First-principles data

crystal & space group & case & functional & remark & result \\
\hline
wurtzite GaN & P63mc & B on Ga's site next to interstitial Be, charge +1, spin 1/2, about Cs symmetry, nucleus: Ga with 4 N at 1.94 to 2.04 Å, 3.29 Å from the atom with the most spin & r2SCAN on HSE06 geometries & this charge is never the stable one; the isotropic part lacks core polarization; in a test radical the isotropic part was over 25% off the all-electron value & isotropic hyperfine parameter a(⁶⁹Ga) 368 MHz; b(⁶⁹Ga) (axial hf term, A∥ = a + 2b) 10.9 MHz \\
F-43m AlAs with [Zn_Al] = 1.4×10²¹ cm⁻³ (6.25% of Al sites) & - & periodically repeated neutral dopants, lattice constants fixed at the undoped r2SCAN values, no SOC & TASK on r2SCAN geometries & not checked against measurements & ΔE on doping of the lowest split VBM level -0.619 eV; SW of the lowest VBM sublevel 7 %; valence band edge shift due to doping (second split component from the bottom) 0.191 eV; spectral weight (SW) of the second lowest of the levels split from the top of the valence band 91 % \\
Au_Ta in a-TaB$_{2}$ & - & mean value over the sites sampled & DFT (r2SCAN) & not checked against measurements; a learned potential made the glass; some hops end in hardly any well; sites were chosen for an easy hop of the host's atom & vacancy exchange barrier with a neighboring Ta vacancy 0.36 eV \\
hydroxylated monoclinic HfO$_{2}$(001), with 7.6 bridging OH per nm² & - & reaction O-H* + O-AlMe(OiPr)* → (O)2Al(OiPr)* + CH4 (later ligand exchange; following O-H* + AlMe2(OiPr) → O-AlMe(OiPr)* + CH4; the grafted Al is bonded to two O and one OH of the surface), in-plane supercell area of 1.06 nm² & HSE06-D3(BJ)//r2SCAN+rVV10 & - & theoretical electronic gap of the thin slab model with its surface states prior to the reaction step 5.29 eV; slab HOMO energy vs. vacuum before reaction -7.13 eV; position of the initial slab's lowest empty electronic state relative to E$_{vac}$ -1.83 eV; theoretical thin-slab E$_{g}$ at the TS including surface states 5.90 eV; theoretical E$_{LUMO}$ − E$_{HOMO}$ of the thin slab after the step (surface states counted, any volatile product removed) 5.91 eV; top of the slab's occupied states referenced to vacuum after the step once any gaseous product has left -7.34 eV \\
t-tellurium & - & interstitial Au, μ_Au − μ_Au(elemental) = 0 eV & r2SCAN+rVV10 with HSE06 band edges & an unsure finite-size correction; a lower state may be missing; not checked against measurements & charge-state +1 formation energy (E$_{F}$ at the VB maximum) 0.74 eV; midgap formation energy 1.05 eV \\
amorphous In-Ga-Zn-O (In:Ga:Zn = 1:3:6) & - & O atom (of a hydroxyl; neighbours Zn at 1.99 Å (which has 4 O), Zn at 2.01 Å (4 O), Zn at 2.04 Å (4 O); H at 0.971 Å; 0.97 Å from the defect) at interstitial H (charge +1; as a hydroxyl; nearest metals Zn at 2.5 Å, Zn at 2.5 Å, Zn at 2.6 Å, Ga at 3.1 Å and In at 3.6 Å), spectral broadening 1 eV, measured ZnO peak used as the energy calibration standard & r2SCAN with a full core hole & such values missed their lab check; a learned potential made the glass; includes a lasting rearrangement of the glass & O K-edge XANES onset energy at σ = 0.25 Mb 534.00 eV; absorption-weighted mean photon energy ⟨E⟩ at the O K edge from 528 to 548 eV 539.60 eV; position of the 1st of 3 absorption peaks at the O K edge 536.0 eV; energy of the 2nd of 3 maxima in the oxygen K-edge X-ray absorption spectrum 538.1 eV; O K-edge XAS peak energy E$_{peak}$ (3rd of 3) 546.6 eV \\
bare cubic TaN(100), distorted & - & O atom (bonded to C, and to Ta of the surface) of intact adsorbed EtCOOH, coverage 0.65 per nm² & PBEsol ΔSCF on r2SCAN+rVV10 geometries & its lab check passed, but had no case like this; the thin slab distorts; the surface is metastable, as it has a lower form; the slab is probably too thin, so it may be 0.4 eV off; at best metastable, as a reacted form is lower & O 1s core-level binding energy relative to E$_{F}$ (calibrated against one experimental peak) 531.86 eV \\
amorphous In-Ga-Zn-O (In:Ga:Zn = 10:1:1) & - & O atom (bonded to 4 In at 2.09 to 2.35 Å), quenched structure 5, no defects & LAK on r2SCAN geometries & such values missed their lab check; a learned potential made the glass & C_Q(¹⁷O) 2.59 MHz \\
indium gallium oxide (amorphous, 1 In per 1 Ga) & - & O atom (bonded to 1 In and 2 Ga; 3.19 Å from the defect) at an O vacancy (charge 0; the missing O was bonded to 3 In and 1 Ga; nearest metals In at 1.7 Å, In at 2.0 Å, In at 2.4 Å, Ga at 2.4 Å and Ga at 3.4 Å) & DFT (r2SCAN) & such values missed their lab check; a learned potential made the glass & C_Q(¹⁷O) 5.22 MHz; asymmetry parameter of the nuclear quadrupole interaction 0.43 \\
the reaction CH3OH* → CH3O* + H* on Rh(211) precovered with 1.7 acac per nm² & - & 1.78 nm² cell, acac: acetylacetonate & optB88-vdW//rev-vdW-DF2 & not checked against measurements & reaction energy for separately adsorbed reactants and products -0.28 eV \\
baddeleyite (zirconia) & - & defect pair of a Ge-for-Zr substitution and a Nb-for-Zr substitution, charge -2, spin 1/2, about C1 symmetry, nucleus: O with 3 Zr at 2.12 to 2.31 Å, 1 Nb at 2.18 Å and 1 O at 2.42 Å, 2.18 Å from the atom with the most spin & hybrid DFT (HSE06) & - & isotropic part of the ¹⁷O hyperfine tensor 0.28 MHz; ¹⁷O dipolar hyperfine coupling T (A∥ = a$_{iso}$ + 2T) -3.67 MHz; C$_{Q}$(¹⁷O) -1.29 MHz; nuclear quadrupole coupling asymmetry η 0.78; integrated spin magnetization in the atom's Voronoi volume 0.032 electrons; N$_{p}$↑ − N$_{p}$↓ in the atom's PAW sphere 0.007 electrons \\
surface reaction BH$_{3}$* → BH$_{2}$* + H* over Ir(111) at a Me-amd coverage of 2.5 per nm² & - & 1.61 nm² cell, Me-amd: N,N'-dimethylacetamidinate & harmonic transition-state theory on RPBE//rev-vdW-DF2 & no saddle was found on the path; further bonds break past the saddle & decadic logarithm of the forward rate coefficient in s⁻¹ at 200 °C 9.6; decadic logarithm of the forward rate coefficient in s⁻¹ at 300 °C 10.3; decadic logarithm of the forward rate coefficient in s⁻¹ at 400 °C 10.8; log10 k$_{b}$ (s⁻¹ per site, unit coverages) at 300 °C 13.1 \\
NH$_{2}$- and H-passivated Si(100)-2×1 (one of each per dimer, NH$_{2}$ lining one side of the row and H the other) & - & surface N atom (bonded to 2 H and Si, and to Si of the adsorbate; donating an H bond to I, donating an H bond to N; level with the adsorbate-free surface's top heavy atom) beside reacted SiH2I2 (split into H2ISi (on N) and I (with no bond to the surface)), 0.85 nm⁻² coverage & r2SCAN+rVV10 & other products may be lower & r(N-H) 1.05 Å; r(N-Si) 1.89 Å; nitrogen–silicon bond distance to the adsorbate 1.81 Å; r(H···N) as hydrogen-bond donor 1.92 Å; r(H···I) as hydrogen-bond donor 2.43 Å \\
vapor-phase oxidative addition (OA) step W(CO)$_{5}$ + HBr → WHBr(CO)$_{5}$ & - & - & CCSD(T)//ωB97X-D3(BJ) & the same calculation in ωB97M-V missed its lab check on activation energies; part of the path wasn't followed, so the barrier may be higher; its basis overbinds saddles with such heavy atoms, so the barrier is probably too low & enthalpy of the singlet transition state for step 2 of 2 relative to the separated reactants at 298 K -63.5 kJ mol⁻¹ \\
indium gallium oxide (amorphous, 1 In per 5 Ga) & - & Ga atom (bonded to 4 O; 2.70 Å from the defect) at an O vacancy (charge 0; the missing O was bonded to 1 In and 2 Ga; nearest metals Ga at 1.4 Å, In at 2.0 Å, Ga at 2.7 Å, Ga at 2.9 Å and Ga at 3.3 Å) & HSE06 on r2SCAN geometries & such values missed their lab check; a learned potential made the glass & ⁷¹Ga quadrupolar coupling constant C_Q 19.7 MHz \\
amorphous phase of As$_{2}$Se$_{3}$ & - & one Ar atom, lowest-energy site in one cell, centered 2.83 Å from the nearest atom of the pristine glass, shortest contact Ar–Se 3.26 Å & r2SCAN on r2SCAN+rVV10 geometries & not checked against measurements; a learned potential made the glass & binding energy of the dissolved species in the host (free gas as zero, negative if bound) 0.21 eV \\
dissociation of adsorbed Ru(CH$_{2}$CHCHCH$_{2}$)(CO)$_{3}$ to adsorbed Ru(CH$_{2}$CHCHCH$_{2}$)(CO)$_{2}$ and CO on the Ru(0001) surface with CH$_{2}$CHCHCH$_{2}$ preadsorbed at a coverage of 1.9 nm⁻² & - & in-plane cell area 1.59 nm² & rev-vdW-DF2 & this method missed its lab check on clean surfaces' barriers; a ligand is bound by another atom than usual & activation energy from the adsorbed reactant 0.52 eV \\
clean MgO(100) surface & - & Ti atom (bonded to 4 O, and to O of the surface) of intact adsorbed Ti(OiPr)4, 0.57 nm⁻² coverage & PBEsol ΔSCF on r2SCAN+rVV10 geometries & not checked against measurements; less sure, as electrons probably drifted into a level that the hole pulls down; less sure for a transition metal in a compound & core-level Ti 2p3/2 binding-energy shift (relative to Ti bonded to 4 O in gaseous Ti(OiPr)4) -0.55 eV \\
Ge(100)-2×1 with the dangling bond of every dimer atom saturated by one H & - & etch step (*Ge)2GeI2 + HI(g) → (*Ge)GeI3 + *GeH (HI breaking the Ge-Ge back bond; once the site has reacted with 1 HI), simulation cell of 1.28 nm² & transition-state theory on r2SCAN+rVV10 & this method missed its lab check on barriers; a lower path may exist & common logarithm of the rate in s⁻¹ per empty site for crossing the barrier from the gas at 1 Torr and 25 °C -13.7; common logarithm of the rate in s⁻¹ per empty site for crossing the barrier from the gas at 1 Torr and 250 °C -6.6; common logarithm of the rate in s⁻¹ per empty site for crossing the barrier from the gas at 1 Torr and 600 °C -2.6; log10(k/s⁻¹) for barrier crossing from the adsorbed state at 25 °C -7.8; log10(k/s⁻¹) for barrier crossing from the adsorbed state at 250 °C 0.8; log10(k/s⁻¹) for barrier crossing from the adsorbed state at 600 °C 5.4 \\
adsorbate-free Mo(110) & - & N atom (bonded to 2 C and Mo, and to Mo of the surface; one of 3 alike) of intact adsorbed Mo(NMe2)4, 0.89 nm⁻² coverage & r2SCAN on r2SCAN+rVV10 geometries & partly dissociated, with a bond stretched by over 18% & Bader atomic charge q(N) in the electronic ground state -1.19 e; Bader charge of N with the core hole (hole charge included) -1.18 e; change in adsorbate Bader electron population from the ground state to the core-hole state (overestimates electron transfer) 0.72; initial-state N 1s CLS range over like atoms (max − min) 0.22 eV \\
zirconium silicate (ZrSiO$_{4}$) & I4$_{1}$/amd, tetragonal & In-for-Si substitution & r2SCAN with HSE06 band edges & the carriers may be the host's own; a charge may not be stable; the host's gap may be too narrow; the carriers probably lie mostly on the host's atoms; this method missed its lab check & trap level E$_{t}$ − E$_{v}$ (3+/2+) 0.32 eV; trap depth E$_{c}$ − E$_{t}$ (3+/2+) 6.13 eV \\
AgCl(100) slab & - & reaction Ag* + Cl* + H(Me2amd)(g) → Ag vacancy + Ag(Me2amd)(g) + HCl(g) (Me2amd = N,N'-dimethylacetamidinate) at a top Ag atom (originally bonded to 4 Cl), surface area of 1.81 nm² per cell & ωB97M-V//r2SCAN+rVV10 & r2SCAN+rVV10 missed its lab check on which materials etch; the whole slab distorted, so it may not be the real surface & overall energy of reaction per atom etched 4.28 eV \\
amorphous In-Ga-Zn-O (In:Ga:Zn = 2:1:3) & - & In atom (bonded to 6 O; 2.18 Å from the defect) at an O vacancy with one H 3.7 Å away (charge +1; as H on metal; the missing O was bonded to 3 In and 2 Zn; the metals nearest to the vacant site are Zn at 2.2 Å, In at 2.2 Å, In at 2.3 Å, In at 2.5 Å and Zn at 2.5 Å) & DFT (r2SCAN) & not checked against measurements; a learned potential made the glass; without the cell's charged background, about 0.2 eV higher per unit of positive charge; with the core hole its sign may differ & In 1s XPS binding energy shift (initial-state approximation) referenced to the mean of all In sites in the defect-free film -0.47 eV; initial-state In 1s core-level shift (CLS) from the same atom's binding energy in the pristine structure -0.28 eV \\
α-Al2O3 & R-3c & Ca on Al's site next to a vacancy of O, charge +2, spin 1/2, about C1 symmetry, nucleus: Al with 6 O at 1.84 to 2.02 Å, 2.02 Å from the atom with the most spin & hybrid DFT (HSE06) & - & quadrupole coupling constant C$_{Q}$(²⁷Al) 3.16 MHz; nuclear quadrupole coupling asymmetry η 0.86; integrated spin magnetization in the atom's Voronoi volume -0.006 electrons; N$_{s}$↑ − N$_{s}$↓ in the atom's PAW sphere -0.001 electrons; N$_{p}$↑ − N$_{p}$↓ in the atom's PAW sphere -0.003 electrons; N$_{d}$↑ − N$_{d}$↓ in the atom's PAW sphere -0.002 electrons \\